Crystal & System & Functional & Ag self-force constant (same in all directions) [eV/Å²] \\
\hline
GaAs & substitutional Ag impurity at the Ga site, charge -2 & HSE06 & 6.2 \\